| crystal | space group | case | theory | result | measured |
|---|---|---|---|---|---|
| rhombohedral La8Pt3Te5 | R-3m | - | r2SCAN | mean atomic volume 32.1 Å³ per atom | - |
| monoclinic BH2Pd6 | C2/m | - | r2SCAN | density 10.56 g/cm³; ΔE vs. competing phases 29 meV per atom; atomization energy per atom 4.10 eV/atom; DOS at E_F 0.27 per eV per atom | - |
| Ho4Sb3 | I4/mmm | - | isotropic Eliashberg theory in r2SCAN | isotropic Eliashberg T_c (r2SCAN) 0.2 K | - |
| pilsenite (Bi4Te3) | - | - | r2SCAN+rVV10 | formation energy per atom -0.20 eV/atom | - |
| cubic BiLa4Te3 | Pm-3m | - | r2SCAN | energy width of the hyperbolic regime 0.00 eV; C* 3; L* value 55; CIELAB a* 2; color coordinate b* -2; minimum plasma energy over polarizations 4.12 eV | - |
| cubic Ag4MgZn3 | Im-3m | - | r2SCAN | net spin moment 0.00 μB per atom | - |
| orthorhombic CdO4Sc2(001) | Pnma | - | r2SCAN | IP 6.35 eV | - |
| monoclinic MgSb4Zn3 | Pc | temperature: 300 | r2SCAN+rVV10 | r2SCAN Boltzmann-transport lattice thermal conductivity κ_l along the best-conducting direction at 300 K 1.73 W/mK; isotropic average of the lattice thermal conductivity tensor at 300 K without isotopic disorder (phonon Boltzmann equation, r2SCAN meta-GGA) 1.61 W/mK; τ_4ph⁻¹/τ_tot⁻¹ for heat-carrying modes (r2SCAN-BTE, T = 300 K) 9.1 %; κ-weighted median phonon MFP (r2SCAN, BTE, 300 K) 69.2 nm; a-axis lattice thermal conductivity at 300 K (r2SCAN, phonon BTE) 1.57 W/mK; lattice thermal conductivity along the b axis at 300 K (BTE, r2SCAN) 1.52 W/mK | - |
| rhombohedral Cu3Mg2Zn | R-3m | - | r2SCAN | mean atomic volume 14.4 Å³ per atom | - |
| monoclinic Al5Ca4FeH2O26Si6 | Pm | - | r2SCAN+U | K_0 127 GPa | - |
| trigonal C12Sb2Y3 | P-3m1 | - | rev-vdW-DF2 | net spin moment 0.00 μB per atom | - |
| beta-magnesium chloride | - | - | HSE06+D3 | calculated smallest direct band-gap energy E_g,dir 7.03 eV; density 2.46 g/cm³; ΔE vs. competing phases -1395 meV per atom | MgCl2 (R-3m): band gap = 9.2 eV, density = 2.3 g/cm³ (298 K) |
| Ca2MgC3P2 | P-3m1 | - | r2SCAN | shear modulus G 47 GPa; Young's modulus 117 GPa | - |
| hexagonal Cu3Ge (copper germanide) | P63/mmc | - | r2SCAN | mean atomic volume 13.3 Å³ per atom | - |
| Ag2Cu4Ta2TeSe7 | Cm | - | r2SCAN+rVV10 | mean atomic volume 24.6 Å³ per atom | - |
| triclinic O20SbV7 | P1 | - | r2SCAN+rVV10 | formation energy per atom -2.35 eV/atom | - |